Calculated properties

| crystal | symmetry | case | functional | remark | result |
|---|---|---|---|---|---|
| near-interfacial H_i defect in the Al2O3-on-4H-SiC(0001) structure | - | Al2O3/4H-SiC(000-1) C-face interface 2, 0.4 Å into the amorphous Al2O3, neighbours 1 C at q = +1 and 1 C at q = -1 | HISS | one site in one model; includes a wider rearrangement of the stack; the H stays a proton, with its electrons on the stack's own atoms; the same calculation in HSE06 missed its lab check | effective correlation energy U (charge 0) -3.92 eV |
| isolated slab with 6 metal-atom layers built from bulk P42/nmc HfO2 in the (001) orientation | - | indices w.r.t. 3.6×3.6×5.2 Å cell, O swapped for 2 Cl on both sides, 1× per side per 25 Å² | r2SCAN+rVV10 | not checked against measurements; it may have no barrier to the lower form; only metastable | surface stress along the cell's 5.04 Å edge (positive if tensile) -5.66 N/m; surface stress perpendicular to the cell's 5.04 Å edge (positive if tensile) -6.03 N/m; magnitude of the shear surface stress along the cell's 5.04 Å edge 0.89 N/m |
| single Co adatom on 1 ML pseudomorphic Ru/Rh(111) | - | - | DFT (PBEsol) | the added element's arrangement is assumed | distance to the nearest Ru atom (at the easiest hop's saddle) 2.26 Å; height above the clean surface's outermost atom (at the easiest hop's saddle) 1.72 Å; Bader charge (at the easiest hop's saddle) 0.16 e; magnitude of its Hirshfeld spin moment (at the easiest hop's saddle) 1.83 μB |
| otherwise bare GaN(10-10) surface under −1.5% biaxial strain | - | reaction NH3(g) + CH3* → NH2* + CH4(g) (exchange with a surface group; the molecule's H atom bonds to the surface group's C atom, and the rest of the molecule stays on the surface) at a surface Ga atom, co-adsorbed H on an adjacent N, slab supercell with 1.28 nm² surface area per side | r2SCAN+rVV10 | not checked against measurements; a higher saddle may lie on the way; the barrier may be largely the molecule's release from another site; the saddle covers only a later part of the step | activation barrier (from the adsorbed state) 1.49 eV; transition-state energy (relative to the separated reactants) -0.24 eV |
| a-Si2N2O with coverages of 1.7 nm⁻² for NH2, 3.4 nm⁻² for OH and 3.4 nm⁻² for NH | - | etch step (*N)(*O)2Si(NH2) + HF(g) → (*N)(*O)2SiF + NH3(g) (HF replacing NH2), at the Si atom initially bonded to two O (1.63, 1.64 Å) and two N (1.71, 1.72 Å), 1.71 Å bond cleaved, 1.18 nm² surface cell | transition-state theory on RPBE//r2SCAN+rVV10 | r2SCAN+rVV10 missed its lab check on barriers; its edge-sharing tetrahedra may be unusually reactive; one patch of a glass that a learned potential made; one site of one small amorphous model; the surface is metastable, as it has a lower form | log10 of the rate of crossing the barrier in s⁻¹ (from the gas at 1 Torr, per free site, 250 °C) 0.0; log10 of the rate of crossing the barrier in s⁻¹ (from the gas at 1 Torr, per free site, 600 °C) 0.9; log10 of the rate constant of crossing the barrier in s⁻¹ (from the adsorbed state, 25 °C) -0.6; log10 of the rate constant of crossing the barrier in s⁻¹ (from the adsorbed state, 250 °C) 5.3; log10 of the rate constant of crossing the barrier in s⁻¹ (from the adsorbed state, 600 °C) 8.4 |
| a-Ga2O3 | - | O atom (neighbours Ga at 1.85 Å (which has 5 O), Ga at 1.89 Å (4 O), Ga at 1.90 Å (5 O); 2.39 Å from the defect) at an O vacancy (charge +2; the missing O was bonded to 4 Ga; nearest metals Ga at 2.0 Å, Ga at 2.1 Å, Ga at 2.5 Å, Ga at 2.7 Å and Ga at 3.1 Å) | r2SCAN with half a core hole | such values missed their lab check; a learned potential made the glass | shift of the onset of the O K-edge absorption (relative to the same atom without the defect) 0.46 eV; shift of the centroid of the O K-edge absorption (relative to the same atom without the defect) 0.27 eV |
| amorphous oxide with a metal composition of In:Ga:Zn = 4:1:1 | - | In atom (neighbours O at 2.13, 2.14, 2.14 and 2.15 Å; H at 1.85 Å; nearest metal In at 3.28 Å; 1.85 Å from the defect) at interstitial H (charge -1; as H on metal; nearest metals In at 1.8 Å, In at 2.1 Å, Zn at 3.0 Å, In at 3.1 Å and In at 3.4 Å) | LAK on r2SCAN geometries | such values missed their lab check, which had only other elements; a learned potential made the glass; usually not the lowest form at this charge | quadrupole coupling C_Q of ¹¹⁵In 206 MHz; field-gradient asymmetry η 0.48 |
| the aqueous cleavage of the Zr-O bond of ZrF3-OSi(OH)3 (a cluster model of a silicate of Zr) by water | - | 3 further explicit waters, in pure water, hydrolysis | ωB97M-V/SMD//B3LYP-D4 | this method missed its lab check; includes the metal's uptake of water; the metal may hold too few waters; forms with a further bridge, which can be much lower, were left out | electronic energy of the reactant complex relative to the separated reactants -139.2 kJ/mol; electronic energy of the transition state relative to the separated reactants (Zr-O breaks) -88.5 kJ/mol; electronic energy of the product complex relative to the separated reactants -109.1 kJ/mol |
| solid OsOF5 | - | molecular crystal, space group Pna21, 4 formula units per primitive cell | r2SCAN-D4//rev-vdW-DF2 | the same calculation in rev-vdW-DF2 missed its lab check on differences between like compounds | static sublimation energy (no vibrations) 53.0 kJ/mol; sublimation enthalpy at 298 K 48.0 kJ/mol; D4 dispersion part of the static sublimation energy 23.5 kJ/mol |
| tetragonal BaTiO3 | P4mm | Bi on Ti's site | hybrid DFT (HSE06) | the perfect host is probably unstable at 0 K; this method missed its lab check | highest stable charge 1 e; lowest stable charge -1 e |
| stibnite antimony sulfide | Pnma, orthorhombic | nitrogen interstitial | r2SCAN+rVV10 with HSE06 band edges | a lower state may be missing; an unsure finite-size correction; a charge may not be stable | transition level above valence band (+5/+4) 0.41 eV; transition level below conduction band (+5/+4) 1.42 eV |
| product complex of the gas-phase ligand exchange Ti(CH3)2Cp2 + BH3 → TiH(CH3)Cp2 + BH2CH3 | - | spin singlet | ωB97X-D3(BJ) | - | Ti-C distance (bond that the reaction breaks) 3.64 Å; Ti-C Mayer bond order (bond that the reaction breaks) 0.00; B-H distance (bond that the reaction breaks) 1.28 Å; B-H Mayer bond order (bond that the reaction breaks) 0.55; Ti-H distance (bond that the reaction forms) 1.87 Å; Ti-H Mayer bond order (bond that the reaction forms) 0.36 |
| hydroxylated rutile SnO2(110) with 4.7 terminal OH and 4.7 bridging OH per nm² | - | reaction O-H* + SnEt4 → O-SnEt3* + C2H6 (first ligand exchange), cell cross-section 1.29 nm² parallel to the surface | HSE06-D3(BJ)//r2SCAN+rVV10 | r2SCAN+rVV10 missed its lab check on barriers; other bonds change too; sensitive to the slab's thickness | activation barrier (from the adsorbed state) 1.21 eV; transition-state energy (relative to the separated reactants) 0.42 eV; reverse barrier (from the adsorbed products) 1.96 eV; overall barrier (largest rise from any state to a later one, desorption included) 1.21 eV |
| amorphous oxide with a metal composition of In:Ga:Zn = 3:1:1 | - | O atom (bonded to 3 In and 1 Ga; 3.69 Å from the defect) at interstitial H (charge +1; as a hydroxyl; nearest metals Zn at 2.2 Å, In at 2.4 Å, In at 2.6 Å, Ga at 2.6 Å and In at 2.9 Å) | DFT (r2SCAN) | not checked against measurements; a learned potential made the glass; without the cell's charged background, about 0.2 eV higher per unit of positive charge; with the core hole its sign may differ | initial-state O 1s binding-energy shift (relative to its element's mean in the defect-free film) 0.44 eV; initial-state O 1s binding-energy shift (relative to the same atom without the defect) 0.08 eV |
| indium zinc oxide (amorphous, 5 In per 1 Zn) | - | In atom (with a share of the trapped electrons; neighbours O at 2.20, 2.21, 2.23, 2.25 and 2.25 Å; nearest metal In at 2.78 Å; 2.31 Å from the defect) at interstitial H (charge -1; as a hydroxyl; nearest metals Zn at 2.2 Å, In at 2.3 Å, In at 2.6 Å, In at 2.8 Å and In at 3.4 Å) | DFT (r2SCAN) | a learned potential made the glass; it may ionize in a larger cell; metals trap two of the electrons, and in HSE06 such forms are almost never as stable as charge +1 | gain of s electrons in the atom's sphere (relative to the same atom without the defect) 0.06 |
| reaction Mo(CH2CHCH2)Cp(CO)2* → Mo(CH2CHCH2)Cp(CO)* + CO* on Mo(321) precovered with 10.8 O per nm² | - | 1.67 nm² of surface per periodic cell | r2SCAN+rVV10//rev-vdW-DF2 | the same calculation in rev-vdW-DF2 missed its lab check on clean surfaces' barriers; an adsorbed state may be short-lived; it may split as it lands; the barrier may be far too high, as the path may not begin at the reactant's lowest pose; the saddle has no imaginary mode on a rigid slab | activation barrier from the adsorbed reactant 1.14 eV |
| amorphous oxide with a metal composition of In:Ga:Zn = 1:4:1 | - | In atom (bonded to 6 O; 2.78 Å from the defect) at interstitial H (charge +1; as a hydroxyl; nearest metals Ga at 2.4 Å, In at 2.8 Å, Ga at 2.8 Å, Ga at 3.0 Å and In at 3.1 Å) | DFT (r2SCAN) | not checked against measurements; a learned potential made the glass; without the cell's charged background, about 0.2 eV higher per unit of positive charge; with the core hole its sign may differ | initial-state In 1s binding-energy shift (relative to its element's mean in the defect-free film) 0.03 eV; initial-state In 1s binding-energy shift (relative to the same atom without the defect) 0.07 eV |
| dissociation of adsorbed CH2CHCCH into CH2CHCC* and H* on Al-terminated Ni2Al3(10-11) | - | - | rev-vdW-DF2 | this method missed its lab check | activation barrier from the adsorbed reactant 1.58 eV; energy of the transition state relative to the gas-phase reactant -2.05 eV |
| GaSb | F-43m | P on Sb's site at the Sb core of the 90° Shockley partial, Burgers vector 1/6⟨112⟩, line along ⟨110⟩, glide plane (111), core structure: glide set, with the double-period reconstruction, one defect per 17.3 Å of line | HSE06 on r2SCAN geometries | the same calculation in r2SCAN missed its lab check in Si; an electronic state is unsure | binding energy to the dislocation (positive if they attract, charge 0) 0.40 eV |
| CH3Br* on Si-terminated HfSi(210) (cell axes b < c < a) | - | - | rev-vdW-DF2 | - | zero-point energy change on adsorption 0.02 eV; net Bader charge on the adsorbate -0.05 e; work function change on adsorption (one adsorbate per 1.07 nm²) -0.64 eV; highest harmonic wavenumber of the adsorbate 3104 cm-1 |
| amorphous HfSiO4 | - | reaction Si-O + NH3 → Si-NH2 + H-O of one molecule with one Si-O bond, at one 1.62 Å bond picked as typical, with the attacked Si bonded to 4 O, and the leaving O to 2 Si at an angle of 133° to the bond | rev-vdW-DF2 on r2SCAN+rVV10 geometries | barely checked against measurements; a learned potential made the glass; other bonds change too; probably about 0.2 eV too low, to judge by coupled cluster on molecules; the search is unsure in glasses with a metal; a higher saddle may lie on the way; the search may have missed a lower form | transition-state energy (relative to the free gas and the empty glass) 0.96 eV |
| a-SiO2 slab carrying 1.4 free OH per nm² of surface | - | etch step (*O)2Si(OH)2 + H2O(g) + H2O(g) → (*O)Si(OH)3 + *OH + H2O(g) (H2O breaking the Si-O back bond, with a second H2O as the proton's relay; once the site has reacted with 1 H2O), Si center with Si-O distances of 1.61, 1.63, 1.63 and 1.64 Å before reaction, 1.61 Å bond cleaved, 1.45 nm² simulation cell | HSE06-D3(BJ)//r2SCAN+rVV10 with a ωB97M-V cluster correction | r2SCAN+rVV10 missed its lab check on barriers; a higher saddle may lie on the way; one patch of a glass that a learned potential made; one site of one small amorphous model; the barrier may be largely the molecule's release from another site; the saddle may be that of another motion; the surface is metastable, as it has a lower form | activation barrier (from the adsorbed state) 2.50 eV; transition-state energy (relative to the separated reactants) 0.31 eV; reverse barrier (from the adsorbed products) 1.16 eV |
| Ta(111)/w-Al0.86Sc0.14N(0001)/Ta(111) capacitor in short circuit | - | 8 cation planes thick, ordered alloy with zigzag chains of the rarer cation, bcc Ta strained to fit the film, abrupt single-domain model, at the interface that the polarization points away from | r2SCAN+rVV10 | not checked against measurements; an electrode reconstructed | areal density of contacts from the film's Sc to the electrode's Ta 3.3 per nm²; shortest length of contacts from the film's Sc to the electrode's Ta 2.99 Å; mean length of contacts from the film's Sc to the electrode's Ta 3.19 Å |
| single adatom of W on Cu(100) with one quarter of its top-layer sites taken by Pt | - | - | DFT (PBEsol) | not checked against measurements; a lower site may have been missed; the adatom is metastable, as it's lower once it enters or rearranges the surface; functionals disagree on its spin; the added element's arrangement is assumed | hopping diffusion barrier in the easiest direction 0.961 eV; barrier for exchange with a surface atom 0.476 eV |